We ran r²SCAN molecular dynamics on the recoil ejection of F from the surface of fluorine-modified silicon (100) (starting surface: clean, p(2×2) asymmetric dimers, amount added: 1.7 atoms/nm²) (kick along the outward normal to the F atom, which has 1 F-Si bond to the surface and is outermost, 1.18 nm² cell at 0 K) (remark: this method missed its lab check on differences between elements' cohesive energies; from the kinematics of one elastic head-on hit from behind, so not a sputtering threshold) and found that its minimum He ion energy needed to transfer the threshold recoil energy is 11.6 eV, its minimum Ne ion energy needed to transfer the threshold recoil energy is 6.69 eV, its minimum Ar ion energy needed to transfer the threshold recoil energy is 7.65 eV, its minimum Kr ion energy needed to transfer the threshold recoil energy is 11.1 eV, its minimum Xe ion energy needed to transfer the threshold recoil energy is 15.1 eV and its threshold electron energy for knock-on ejection is 54.9 keV.